Computed values

transition-state theory on r²SCAN+rVV10 gives the reaction Si-N + H2O → Si-OH + H-N of one molecule with one Si-N bond in hydrogenated amorphous silicon carbonitride (SiCN:H) with 39% H (modelled as Si36N22C28H54) (at one 1.77 Å bond picked for a low transition state, with the attacked Si bonded to 2 N and 2 C, and the leaving N to 1 H and 2 Si at angles of 116° and 118° to the bond) (remark: not checked against measurements; the glass is a bond-switching model; leaves out any barrier to the bond's final parting; no tunnelling or back reaction) a log₁₀(k0/s⁻¹) at 25 °C, with the zero-point term absorbed into the prefactor k0 of 12.5, an intrinsic rate constant at 400 °C with the molecule in place at the bond (log10 of the value in s⁻¹) of 5.7, a log10 of the reaction rate per bond in s⁻¹ at 400 °C, in equilibrium with the gas at 1 bar of 2.2, a log₁₀(k0/s⁻¹) at 400 °C, with the zero-point term absorbed into the prefactor k0 of 11.6, an intrinsic rate constant at 900 °C with the molecule in place at the bond (log10 of the value in s⁻¹) of 7.9 and a log10 of the reaction rate per bond in s⁻¹ at 900 °C, in equilibrium with the gas at 1 bar of 3.4. transition-state theory on r²SCAN+rVV10 gives the reaction Si-CH3 + HBr → Si-Br + CH4 of one molecule with one Si-CH3 bond in organosilicate glass (SiCOH) with two methyl groups to three Si (modelled as Si27C18O45H54) (at one 1.84 Å bond picked as typical, with the attacked Si bonded to 3 O and 1 C, and the leaving C to 3 H and 1 Si at angles of 110°, 112° and 112° to the bond) (remark: not checked against measurements; the glass is a bond-switching model; no tunnelling or back reaction) a log₁₀(k0/s⁻¹) at 25 °C, with the zero-point term absorbed into the prefactor k0 of 11.9, an intrinsic rate constant at 400 °C with the molecule in place at the bond (log10 of the value in s⁻¹) of -1.3, a log10 of the reaction rate per bond in s⁻¹ at 400 °C, in equilibrium with the gas at 1 bar of -5.6, a log₁₀(k0/s⁻¹) at 400 °C, with the zero-point term absorbed into the prefactor k0 of 12.0, an intrinsic rate constant at 900 °C with the molecule in place at the bond (log10 of the value in s⁻¹) of 4.4 and a log10 of the reaction rate per bond in s⁻¹ at 900 °C, in equilibrium with the gas at 1 bar of -0.8. transition-state theory on r²SCAN+rVV10 gives the reaction Si-N + H2 → Si-H + H-N of one molecule with one Si-N bond in amorphous SiOCN (hydrogen content 11 at.%, cell composition Si40O40N18C10H14) (at one 1.73 Å bond picked for a low transition state, with the attacked Si bonded to 2 O, 1 N and 1 C, and the leaving N to 3 Si at angles of 107° and 135° to the bond) (remark: not checked against measurements; the glass is a bond-switching model; the highest of 2 saddles; the attacked bond doesn't fully break; no tunnelling or back reaction) a log₁₀(k0/s⁻¹) at 900 °C, with the zero-point term absorbed into the prefactor k0 of 8.9.